1. (010)-oriented SrCa$_{5}$O$_{6}$ surface (C2/m, #12), 5.1 Å film: r2SCAN+D3(BJ)-ATM (remark: doubtful: it includes the strain energy of another functional's geometry) surface energy 2.06 J/m²
2. (110)-oriented TiRh$_{5}$Ga$_{4}$ surface (P4/mmm, #123), 6.2 Å film: r2SCAN+SOC (remark: doubtful: it includes the strain energy of another functional's geometry) surface energy 1.61 J/m²
3. MgZn4S4Se (Imm2), (100) surface, 7.7 Å film: r2SCAN meta-GGA surface energy 0.53 J/m²
4. (001)-oriented β-plumbic oxide surface (P4$_{2}$/mnm, #136), 5.1 Å film: optPBE-vdW (remark: doubtful: it includes the strain energy of another functional's geometry) surface energy 1.29 J/m²
5. (10$\bar{1}$0)-oriented ZrIrAs surface (P$\bar{6}$2m, #189), 11.4 Å film: PET-MAD-S 1.6 (machine-learned potential) surface energy 1.87 J/m²
6. (100)-oriented Sc$_{2}$RuZn$_{4}$ surface (P4/nmm, #129), 10.0 Å film: HISS (remark: doubtful: it includes the strain energy of another functional's geometry) surface energy 1.54 J/m²
7. (110)-oriented MgRh$_{2}$In surface (Fm$\bar{3}$m, #225), 6.6 Å film: PET-OMAD-S (machine-learned potential) surface energy 1.65 J/m²
8. (010)-oriented fergusonite gadolinium orthoniobate surface, 16.5 Å film: DFT (PBEsol) surface energy 1.22 J/m²
9. Fe2PtNi (I4/mmm), (100) surface, 7.3 Å film: r2SCAN+rVV10 (remark: doubtful: it includes the strain energy of another functional's geometry) surface energy 2.76 J/m²
10. (100)-oriented Au$_{4}$CuGa surface (Cmmm, #65), 8.3 Å film: AM05 (remark: doubtful: it includes the strain energy of another functional's geometry) surface energy 1.35 J/m²
11. Pt2Pd5 (C2/m), (001) surface, 6.1 Å film: HSE06 hybrid DFT (remark: doubtful: it includes the strain energy of another functional's geometry) surface energy 1.58 J/m²
12. ZrCuGe (Pnma), (001) surface, 7.3 Å film: DFT (PBEsol) surface energy 2.26 J/m²